Simulation summary

β-Si₃N₄(0001) with NH₂ and NH coverages of 6.0 and 6.0 nm⁻², etch step (*N)2(*NH)TiF + HF(g) → (*N)2TiF2···*NH2 (HF adding across the Ti-N back bond (to *NH); Ti in place of the reacting Si atom), computational cell spanning 1.50 nm² in the surface plane
functional: r2SCAN+rVV10
outward dipole moment of the cell with the products adsorbed, relative to the unreacted surface: -0.12 e Å

GaN, barium replacing gallium
functional: DD-RSH-CAM
nearest-neighbor Ba-N distance (charge state +1): 2.37 Å
barium displacement from the lattice site in the +1 charge state: 0.14 Å
nearest-neighbor Ba-N distance (charge state 0): 2.32 Å
barium displacement from the lattice site in the 0 charge state: 0.24 Å
nearest-neighbor Ba-N distance (charge state -1): 2.38 Å
barium displacement from the lattice site in the -1 charge state: 0.18 Å

IrAl in Pm3̄m, O atoms randomly occupying interstitial sites, c = 2.8/100 per lattice site
functional: r2SCAN on PBEsol geometries
approximate relative contribution of iridium to the PDOS at EF: 98 %
approximate relative contribution of aluminum to the PDOS at EF: 2 %
approximate relative contribution of oxygen to the PDOS at EF: 1 %

wurtzite Al₀.₇₅Sc₀.₂₅N:Si with 6.25% cation-site substitution and 2.08% of cation sites vacant for charge compensation, (0001) film, biaxial strain ε = +1%, one quasi-random cation arrangement in an Al₃₂Sc₁₂Si₃N₄₈ cell
functional: LDA
remark: the same calculation in r2SCAN+rVV10 missed its lab check
k_t²: 25.1 %

wurtzite AlN doped with 8.33% In on the cation sites, (0001) film, biaxial strain ε = -1%, one quasi-random cation arrangement in an Al₄₄In₄N₄₈ cell
functional: r2SCAN+rVV10
remark: this method missed its lab check
k_t²: 4.7 %

O at the coincidence interface of Ru(0001) with Ta-terminated WC-type TaN(0001), one solute atom per 1.01 nm², matched at 16:13 surface cells, rotated by 13.9°, TaN strained by 2.2% and 2.2%
functional: r2SCAN
remark: this method missed its lab check; an idealized interface, with no sites tried inside the TaN; the host has moments that may be an artifact; the conductor would break within itself first
Rice-Wang strengthening energy per solute atom (positive = strengthening, negative = embrittling), solute remaining on the Ru surface: -0.45 eV
solute-induced change in work of separation, with the solute on the Ru side after fracture: -0.07 J/m^2

gas-phase oxidative addition MoHCp(CO)2 + SiH4 → MoH2(SiH3)Cp(CO)2
functional: ωB97X-D3(BJ)
remark: the bond is only partly broken in the product
reaction entropy ΔSr (298 K, 1 bar): -154.3 J/(mol K)
reaction zero-point energy change ΔE_ZPE: 10.0 kJ mol⁻¹

F-transfer step from adsorbed SiF₂ to the Mo(321) surface, SiF₂* → SiF* + F*
functional: rev-vdW-DF2
remark: this method missed its lab check
forward barrier Ea,fwd, referenced to the adsorbed reactant: 0.17 eV
saddle-point energy with respect to the gaseous reactant: -2.79 eV

the aqueous cleavage of the Si-Si bond of SiH(SiH3)2-SiH3 (a cluster model of silicon) by HO2⁻ (keeping its O-O bond), 3 further explicit waters, etchant at 1 mol/L, associative path
functional: ωB97M-V/SMD//B3LYP-D4
remark: this method missed its lab check
reactant complex (RC) electronic energy relative to infinitely separated reactants: -33.9 kJ mol⁻¹
ΔE_elec of TS1 (Si-O formation) vs. separated reactants: -26.4 kJ mol⁻¹
electronic energy of the intermediate adduct with respect to the isolated reactants: -34.0 kJ mol⁻¹
electronic energy of the second transition state relative to the separated reactants (Si-Si breaks and H transfer): 27.1 kJ/mol
electronic energy ΔE of the product complex referenced to the free reactants: -81.1 kJ mol⁻¹

A-La₂O₃, lithium interstitial
functional: r2SCAN
lithium Bader net charge at a total defect charge of +1: 0.89 e

IrF⁻ formation by electron attachment to gas-phase IrFCl with loss of a neutral chlorine atom
functional: B2GP-PLYP-D3(BJ)//ωB97X-D3(BJ)
remark: not checked against measurements
thermochemical onset at 0 K: 2.30 eV

reaction in which Br₂ in water oxidizes the gallium–phosphorus bond of the GaP model cluster Ga(OH)₂(H₂O)-PH₂, multistep oxidation in 1 M etchant with 3 extra explicit solvent waters
functional: PBE0-D3(BJ)/SMD//B3LYP-D4
remark: this method missed its lab check; in ωB97M-V/SMD it lies below a neighboring minimum, so is no barrier from that side; the vibrations don't confirm a saddle; includes the metal's uptake of water; the metal may hold too few waters
Gibbs energy of the third transition state relative to the separated reactants (Ga-Br forms and P-Br breaks, 25 °C): -169.9 kJ/mol

Si, gold substitutional adjacent to a tellurium substitutional, net magnetization 1 μB (q = 0), 0 μB (q = -1)
functional: HSE06
remark: the carrier changes its orbital on the way; from an extrapolated curve; such barriers missed their lab check, and real ones can be far lower
ΔEb for hole capture, q = -1 (classical, from potential energy curves along the configuration coordinate): 0.98 eV

3-layer stack of BN in Ab Bc Ca stacking, stacking listed bottom to top, anions in uppercase
functional: rev-vdW-DF2
remark: not checked against measurements
calculated band gap: 4.21 eV

gas-phase reaction SiHCl3 + NH3 → SiHCl2(NH2) + HCl
functional: PBE0-D3(BJ)
remark: not checked against measurements; the barrier from the reactants' complex may be much higher
enthalpy of activation at 298 K (one step, relative to separated reactants): 44.1 kJ mol⁻¹
entropy of activation at 298 K and 1 bar (elementary step, from separated reactants): -143 J/(mol K)

amorphous In-Zn oxide (In:Zn = 1:5), Zn atom (bonded to 3 O; to 4 O without the defect; 3.74 Å from the defect) at an O vacancy holding one H (charge -1; as H on metal; the missing O was bonded to 1 In and 3 Zn; nearest metals Zn at 1.8 Å, Zn at 2.2 Å, In at 2.3 Å, Zn at 2.5 Å and Zn at 3.1 Å)
functional: r2SCAN
remark: such values missed their lab check; a learned potential made the glass; it may ionize in a larger cell; metals trap two of the electrons, and in HSE06 such forms are almost never as stable as charge +1
nuclear quadrupole coupling constant C_Q of ⁶⁷Zn: 23.6 MHz
asymmetry parameter η of the electric field gradient tensor: 0.56

aqueous-phase reaction between SiF(NH₂)₂(NHSiH₃) and H₂O₂ forming SiH₃(NH₂) and SiF(NH₂)₂(OOH), 1 M undissociated species in pure water, implicit solvent only
functional: LC-ωPBE-D3(BJ)/SMD//B3LYP-D4
remark: checked against only a few measurements
Gibbs free energy of reaction at 25 °C: -12.0 kJ mol⁻¹

gas-phase dissociative ionization e⁻ + MoO(NMe2)2 → MoO(NMe2) + NMe2⁺ + 2 e⁻
functional: r2SCAN-D4//ωB97X-D3(BJ)
remark: not checked against measurements; a ground state's spin is unsure; the ion is taken intact, though it has a lower isomer
thermochemical onset at 0 K: 11.65 eV

BPSG with an atomic ratio B:P:Si = 3:2:14 (modeled as Si₂₈B₆P₄O₇₅), reaction P-O + NH3 → P-NH2 + H-O of one molecule with one P-O bond, at one 1.58 Å bond picked for a low transition state and for a low product, with the attacked P bonded to 4 O, and the leaving O to 1 P and 1 Si at an angle of 122° to the bond, at the transition state
functional: r2SCAN+rVV10
remark: the glass is a bond-switching model
Bader atomic charge Q of the attacked phosphorus centre: 3.61 e
QTAIM charge of the leaving O atom: -1.51 e
net atomic charge of the molecule's N from Bader analysis: -1.47 e
Bader charge on the transferred H atom: 0.57 e

one Fe atom on free-standing graphene with a divacancy whose 4 rim atoms are replaced by O
functional: rev-vdW-DF2 on r2SCAN+rVV10 geometries
remark: the same calculation in r2SCAN+rVV10 missed its lab check; a lower path may be missing
energy at the penetration transition state, referenced to the free atom: -0.51 eV
energy at the top of the pass-through path measured from the adatom state on the pristine monolayer: 0.04 eV

BP in F-43m, shifted antiphase boundary on (110)
functional: LDA on r2SCAN geometries
remark: not checked against measurements
fault energy per unit area: 1856 mJ/m²

Sc-substituted Pbca HfO₂ (antipolar orthorhombic), Sc/(all cations) = 6.25%, compensating O vacancy site fraction = 1.56%, 0 GPa, Hf₃₀Sc₂O₆₃ quasirandom supercell, single configuration
functional: r2SCAN+rVV10
effective coordination number of scandium: 6.3
average length of bonds to Sc: 2.139 Å
effective coordination number of hafnium: 6.8
average length of bonds to Hf: 2.130 Å
effective coordination number of oxygen: 3.5
average length of bonds to O: 2.129 Å

a-SiO₂ with 4.1 surface OH sites per nm², band of the bend of OH bonded to Si (the highest in wavenumber of 3 such; one mode per cell) at the reacting site before the step O-H* + Si(nPr)(OMe)3 → O-Si(nPr)(OMe)2* + MeOH, cell covering 1.5 square nanometres
functional: r2SCAN+rVV10
remark: not checked against measurements; one small patch, and a learned potential made the glass
absolute IR intensity A per cell (E-field perpendicular to the surface): 11 km/mol

bare TiSi₂ (001) substrate (C54 phase), surface Ti atom (bonded to 10 Si; 2.2 Å below the surface's top heavy atom; one of 4 alike)
functional: r2SCAN ΔSCF on r2SCAN+rVV10 geometries
remark: its lab check passed, but had no case like this; the thin slab distorts; the surface is metastable, as it has a lower form
titanium 2p3/2 core-electron binding energy shift (ΔCEBE) from the same level in the substrate: 0.00 eV
initial-state contribution to the substrate-referenced titanium 2p3/2 binding-energy shift: 0.05 eV
final-state (screening) contribution to the Ti 2p3/2 binding energy shift from the substrate line: -0.05 eV